DFT results

compound; system; functional; remark; log10 of the first-order rate constant for reaction of the adsorbed species, in s⁻¹, at 400 °C
amorphous SiO2 film surface with an areal OH density of 4.1/nm²; "reaction [C2H5O]* + MoO2Cl2 → Cl* + [C2H5O]MoO2Cl at a full inhibitor layer of ethanol (bound by EtOH + OH* → C2H5O* + H2O; 3.4 per nm²), less one molecule per cell,, 1.45 nm² periodic slab, gas held at 10 Pa"; transition-state theory on HSE06-D3(BJ)//r²SCAN+rVV10; "not checked against measurements; one patch of a glass that a learned potential made; the slab has a lower form; with estimated vibrations"; 3.0